Calculated properties

According to HSE06 hybrid DFT, $\mathrm{Pb_{In}}$ (6-fold site) in In3 Pd2 in P$\bar{3}$m1 (1 of 18 replaced) has an energy of substitution of 0.86 eV.